Simulation summary

Task: estimate the r²SCAN+rVV10 result for the band of the antisymmetric deformation of CH3 bonded to Si (6 modes per cell) at the reacting site before the step O-SiMe3* + ZrCp(NMe2)3 → O-Zr(C5H5)(NMe2)2* + SiMe3(NMe2) (earlier: SiMe3(NMe2) binds at O-H and loses NMe2 as HNMe2) on hydroxylated α-cristobalite SiO2(101) (single silanols, 4.9 OH/nm²) (computational cell 1.6 nm² in area) (remark: such values missed their lab check in r2SCAN+rVV10).
Answer: harmonic band position averaged over modes with intensities as weights 1455 cm⁻¹ and ω_harm (D in place of H) 1049 cm⁻¹

Q: What does GGA-PBEsol give for the band of the Si-H stretch of SiH2 bonded to Ge and Si (2 modes per cell) at the reacting site after the step Si2H6(g) → Si2H5* + H* (at two bonded surface atoms (bare Si and bare Ge)) on otherwise H-terminated Si(110) (computational cell 1.3 nm² in area) (remark: the product may have lower forms)?
A: The harmonic band position averaged over modes with intensities as weights is 2105 cm⁻¹.

Task: estimate the r²SCAN+rVV10 result for the band of the antisymmetric C-H stretch of CH2 bonded to N and Ru (one mode per cell) at the reacting site after the step NMe2* → MeN=CH2* + H* (earlier: NMe2 is adsorbed alone) on pristine Ru(0001) (computational cell 1.0 nm² in area) (remark: such values missed their lab check in r2SCAN+rVV10; the product may have lower forms).
Answer: wave number (harmonic) 2997 cm⁻¹, anharmonicity-corrected wavenumber (Morse model) 2856 cm⁻¹ and ω_harm (D in place of H) 2224 cm⁻¹

Task: estimate the r²SCAN+rVV10 result for a gain peak (mostly the symmetric C-H stretch of CH2 bonded to two C) in the infrared difference spectrum (after less before, reacting groups only, field normal to the surface, 20 cm-1 line width) of the step N-H* + Ru(EtCp)(dmpd) → N-Ru(EtCp)* + Hdmpd (dmpd = 2,4-dimethylpentadienyl) on (0001)-oriented β-Si3N4 with 6.0 NH2 and 6.0 NH surface species per nm² (computational cell 1.5 nm² in area) (remark: such values missed their lab check in r2SCAN+rVV10; the product may have lower forms).
Answer: wave number (harmonic) 2978 cm⁻¹